Computed values

[DD-PBE0 on HSE06 geometries] monoclinic HfO2, barium–fluorine defect pair (Ba_Hf–F_i), charge 0, spin 1/2, about C1 symmetry, nucleus: O with 2 Hf at 2.08 to 2.23 Å, 1 O at 2.33 Å and 1 Ba at 2.43 Å, with the most spin (remark: a lower, rearranged state exists): ¹⁷O A_iso = -49.2 MHz, ¹⁷O dipolar hyperfine coupling T (A∥ = a_iso + 2T) = -111 MHz, ¹⁷O quadrupole coupling constant = -12.3 MHz, Voronoi spin population of the atom = 0.712 electrons